First-principles data

* AlSb (space group No. 8): TM (remark: doubtful: it includes the strain energy of another functional's geometry) formation energy 0.16 eV/atom [observed: AlSb (zincblende, F-43m): formation enthalpy -50.2 kJ/mol (300 K)]
* anti-Ruddlesden-Popper Na4OI2: MACE-MPA-0 (machine-learned potential) formation energy -1.39 eV/atom